{"formula": "gaseous CF3NO⁺", "case": "doublet, cation of: trifluoronitrosomethane", "xc": "ωB97X-D3(BJ)", "Hirshfeld spin density on N": 0.36, "Hirshfeld spin density on O": 0.34}